Q: What does DFT-HSE06 give for N on O's site in amorphous InGaZnO4 of low density (5.53 g/cm³) (at an O site originally bonded to Ga at 1.81 Å, Ga at 1.90 Å, In at 2.14 Å) (remark: a learned potential made the glass; not checked against measurements, and a related check on crystals missed; one site in one model)?
A: The reaction energy of filling the O vacancy (negative if favourable) (from ½N2, charge 0 when empty and -1 when filled, Fermi level at the conduction band minimum) is 0.73 eV and the reaction energy of filling the O vacancy (negative if favourable) (from ½N2, charge +2 when empty and -1 when filled, Fermi level at the conduction band minimum) is 1.02 eV.

Task: estimate the DD-PBE0 result for the F-for-O substitution in amorphous Ga-Zn oxide with 1 Ga to every 1 Zn (at the oxygen site bound to gallium at 1.83 and 1.84 Å and to zinc at 1.98 Å before defect formation) (remark: a learned potential made the glass; not checked against measurements; one site in one model).
Answer: reaction energy of filling the O vacancy (negative if favourable) (from ½F2, charge 0 when empty and +1 when filled, Fermi level at the conduction band minimum) -3.18 eV and reaction energy of filling the O vacancy (negative if favourable) (from ½F2, charge +2 when empty and +1 when filled, Fermi level at the conduction band minimum) -6.21 eV

Task: estimate the HISS result for N on O's site in amorphous Ga-Zn oxide (Ga:Zn = 5:1) (at an O site originally bonded to Ga at 1.80 Å, Ga at 1.83 Å, Zn at 2.03 Å) (remark: a learned potential made the glass; not checked against measurements, and a related check on crystals missed; one site in one model).
Answer: reaction energy of filling the O vacancy (negative if favourable) (from ½N2, charge 0 when empty and -1 when filled, Fermi level at the conduction band minimum) -0.17 eV and reaction energy of filling the O vacancy (negative if favourable) (from ½N2, charge +2 when empty and -1 when filled, Fermi level at the conduction band minimum) -2.80 eV

Task: estimate the DFT-r2SCAN result for a single F-for-O substitution in an amorphous oxide with cation composition In:Ga:Zn = 2:1:2 (on O site, pre-defect bond distances 2.01 Å to Zn and 2.08/2.19/2.24 Å to In) (remark: a learned potential made the glass; not checked against measurements; one site in one model).
Answer: reaction energy of filling the O vacancy (negative if favourable) (from ½F2, charge 0 when empty and +1 when filled, Fermi level at the conduction band minimum) -4.56 eV and reaction energy of filling the O vacancy (negative if favourable) (from ½F2, charge +2 when empty and +1 when filled, Fermi level at the conduction band minimum) -5.39 eV

Q: What does HISS give for the Cl-for-O substitution in amorphous Ga-Zn oxide with 1 Ga to every 5 Zn (site: O, original coordination: 4 Zn (1.82, 2.05, 2.12, 2.18 Å)) (remark: a learned potential made the glass; not checked against measurements; one site in one model)?
A: The reaction energy of filling the O vacancy (negative if favourable) (from ½Cl2, charge 0 when empty and +1 when filled, Fermi level at the conduction band minimum) is -2.00 eV and the reaction energy of filling the O vacancy (negative if favourable) (from ½Cl2, charge +2 when empty and +1 when filled, Fermi level at the conduction band minimum) is -3.02 eV.

Task: estimate the DFT-HSE06 result for a single Cl-for-O substitution in an amorphous oxide with cation composition In:Ga:Zn = 1:1:4 (site-averaged value) (remark: a learned potential made the glass; not checked against measurements; the sites that gave a value needn't be typical).
Answer: reaction energy of filling the O vacancy (negative if favourable) (from ½Cl2, charge 0 when empty and +1 when filled, Fermi level at the conduction band minimum) -1.79 eV and reaction energy of filling the O vacancy (negative if favourable) (from ½Cl2, charge +2 when empty and +1 when filled, Fermi level at the conduction band minimum) -2.21 eV

Q: What does HSE06 (relaxed in HSE06) give for Cl on O's site in amorphous In2O3 (at an O site originally bonded to In at 2.10 Å, In at 2.18 Å, In at 2.21 Å, In at 2.22 Å) (remark: a learned potential made the glass; not checked against measurements; one site in one model)?
A: The reaction energy of filling the O vacancy (negative if favourable) (from ½Cl2, charge +2 when empty and +1 when filled, Fermi level at the conduction band minimum) is -0.64 eV.

Q: What does DD-PBE0 give for F on O's site in amorphous In-Zn oxide (In:Zn = 1:3) (at an O site originally bonded to Zn at 1.93 Å, Zn at 1.96 Å, In at 2.17 Å, Zn at 2.19 Å) (remark: a learned potential made the glass; not checked against measurements; one site in one model)?
A: The reaction energy of filling the O vacancy (negative if favourable) (from ½F2, charge 0 when empty and +1 when filled, Fermi level at the conduction band minimum) is -4.70 eV and the reaction energy of filling the O vacancy (negative if favourable) (from ½F2, charge +2 when empty and +1 when filled, Fermi level at the conduction band minimum) is -4.62 eV.